Calculated properties

Within transition-state theory with Eckart tunneling on PBE0-D3(BJ)//ωB97X-D3(BJ), TiI4 + HCl → TiClI3 + HI (gas-phase protonolysis) (remark: the same calculation in ωB97M-V missed its lab check on rates) is found to have a log10 of the rate constant in cm³ molecule⁻¹ s⁻¹ (100 °C, high-pressure limit) of -18.2, a log10 of the rate constant in cm³ molecule⁻¹ s⁻¹ (200 °C, high-pressure limit) of -16.9, a log10 of the rate constant in cm³ molecule⁻¹ s⁻¹ (300 °C, high-pressure limit) of -15.9 and a log10 of the rate constant in cm³ molecule⁻¹ s⁻¹ (400 °C, high-pressure limit) of -15.2.
gaseous GeMe(CF3) (name: methyl(trifluoromethyl)germanium) was studied in ωB97M-V//ωB97X-D3(BJ), where its Ge 4p share of the extra electron's orbital in the relaxed anion equals 92 % and its root-mean-square radius of the extra electron's orbital in the relaxed anion equals 1.9 Å.
Within r²SCAN-D4//ωB97X-D3(BJ), the gas-phase reaction Hf(MeCp)2(CH3)2 + B(OH)(OSiH3)2 → Hf(OB(OSiH3)2)(MeCp)2(CH3) + CH4 (second reactant: a molecular model of boron's hydroxyl; surface modeled: silica) (remark: not checked against measurements) is found to have an activation enthalpy at 298 K (from separated reactants, singlet path) of 14.0 kJ/mol.
Within HSE06-D3(BJ)//r²SCAN+rVV10, the reaction [C2H3O2]* + Hf(MeCp)2Me2 → Me* + [C2H3O2]Hf(MeCp)2Me (Hf(MeCp)2Me2 = dimethylbis(methylcyclopentadienyl)hafnium) at a full inhibitor layer of acetic acid (bound by AcOH + NH2* → C2H3O2* + NH3; 4.3 per nm²), less one molecule per cell, on NH2/NH-terminated amorphous Si3N4 (4.3 NH2/nm², 4.3 NH/nm²) (1.16 nm² surface unit cell) (remark: not checked against measurements; crowded by its periodic images; from a constrained structure, not a true saddle; its edge-sharing tetrahedra may be unusually reactive; one patch of a glass that a learned potential made; the slab has a lower form) is found to have an activation barrier (from the adsorbed state) of 1.78 eV.
a single Ru adatom on free-standing monolayer h-BN containing a B monovacancy with its 3 edge atoms substituted by O (where the atom settles on the sheet) was studied in r²SCAN+rVV10, where its Bader charge of Ru equals 0.23 e, its Hirshfeld moment of Ru equals 1.92 μB, its net spin moment equals 2 μB, its shortest Ru-N distance equals 2.21 Å and its shortest Ru-B distance equals 2.22 Å.
the gas-phase ion-pair formation e⁻ + GeClI3 → GeClI2⁺ + I⁻ + e⁻ was studied in B2GP-PLYP-D3(BJ)//ωB97X-D3(BJ) (remark: not checked against measurements), where its thermochemical threshold energy at 0 K equals 7.26 eV.
Within r²SCAN+rVV10//rev-vdW-DF2, Ti(C2H5)Cl3 adsorbed on Al-terminated γ-TiAl(110) (remark: the same calculation in rev-vdW-DF2 missed its lab check; the slab's lower magnetic state isn't used) is found to have a formation energy (against Ti(s), CH4(g), HCl(g) and H2(g)) of -4.84 eV.
Within HSE06 on r²SCAN+rVV10 geometries, Ti-substituted Hf0.5Zr0.5O2 with the tetragonal P42/nmc structure and an Ti cation fraction of 18.8% (zero stress, one Hf13Zr13Ti6O64 special quasirandom structure (SQS)) (remark: not checked against measurements; the tetragonal cell is distorted, and is tetragonal only on average) is found to have a computed band gap (counting any defect levels) of 4.8 eV.
OH⁻-mediated Si–N bond breaking in the SiF3-NH2 cluster model of silicon nitride in water (3 additional explicit water molecules, 1 M etchant, associative mechanism) was studied in ωB97M-V/C-PCM//B3LYP-D4 (remark: this method missed its lab check), where its Gibbs energy of the fourth intermediate relative to the separated reactants (adduct, 25 °C) equals -64.0 kJ/mol, its Gibbs energy of the fifth transition state relative to the separated reactants (Si-N breaks, 25 °C) equals -57.1 kJ/mol and its Gibbs energy of the product complex relative to the separated reactants (25 °C) equals -113.8 kJ/mol.
Within scalar-relativistic r²SCAN, an isolated pair of neutral Ne and Cr atoms (lowest electronic state found, classical scattering by the repulsive part of the potential, by centre-of-mass energy) (remark: not checked against measurements) is found to have a momentum-transfer cross section (at 100 eV) of 2.59 Å², a momentum-transfer cross section (at 300 eV) of 1.37 Å², a momentum-transfer cross section (at 1000 eV) of 0.655 Å² and a momentum-transfer cross section (at 3000 eV) of 0.290 Å².
An O atom (bonded to 1 Ga and 2 Zn; 3.37 Å from the defect) at an O vacancy (charge 0; the missing O was bonded to 1 In and 3 Zn; nearest metals Zn at 1.6 Å, In at 1.6 Å, Zn at 2.3 Å, Zn at 3.0 Å and Zn at 3.1 Å) in amorphous InGaZnO4 of low density (4.75 g/cm³) was studied in r²SCAN (remark: not checked against measurements; a learned potential made the glass; includes a lasting rearrangement of the glass; with the core hole its sign may differ), where its initial-state O 1s binding-energy shift (relative to its element's mean in the defect-free film) equals -0.11 eV and its initial-state O 1s binding-energy shift (relative to the same atom without the defect) equals 0.02 eV.
Within PBEsol on r²SCAN geometries, Pt on Ti's site at the top of the slip by 1/2[1-10] on (110) in TiN in Fm-3m (remark: not checked against measurements; a lower structure may be missing) is found to have a segregation energy (on the site nearest the fault plane, negative if bound) of -2.156 eV and a segregation energy (on the lowest site near the fault, negative if bound) of -2.565 eV.
Within ωB97M-V//ωB97X-D3(BJ), gaseous SnCl2(OtBu) (name: (tert-butoxo)dichlorotin) is found to have a change in the anion's energy on relaxing from the neutral's geometry of -0.86 eV.
Within HSE06, polar orthorhombic (Pca21) Hf0.25Zr0.75O2 with Y on 12.5% of the cation sites and compensating vacancies on 3.12% of the O sites (zero stress, one Zr21Hf7Y4O62 special quasirandom structure (SQS)) (remark: not checked against measurements; a more distorted form of the stress-free polar phase is lower) is found to have a computed band gap (counting any defect levels) of 5.2 eV.
Within DD-RSH-CAM, Al incorporated on the Zr sublattice (AlZr) in t-ZrO2 (remark: this method missed its lab check) is found to have a transition level above valence band (+2/+1) of 1.91 eV, a transition level below conduction band (+2/+1) of 4.76 eV, a transition level above valence band (+1/-1) of 2.26 eV and a transition level below conduction band (+1/-1) of 4.41 eV.
The reaction Ru(PhEt)(Et-chd) → Ru(PhEt)* + Et-chd* (Ru(PhEt)(Et-chd) = (1-ethyl-1,4-cyclohexadiene)(ethylbenzene)ruthenium) at a full inhibitor layer of butanal (bound by butanal → C4H7O* + ½ H2; 3.8 per nm²), less one molecule per cell, on bare Ru(0001) slab (1.57 nm² surface unit cell) was studied in r²SCAN+rVV10 (remark: not checked against measurements; from a constrained structure, not a true saddle; the inhibitors move aside, over an unknown barrier), where its transition-state energy (relative to the separated reactants) equals 0.96 eV, its activation barrier (from the adsorbed state) equals 1.93 eV and its shift of the transition-state energy by the inhibitor (inhibited less uninhibited surface, each at its best site) equals 3.07 eV.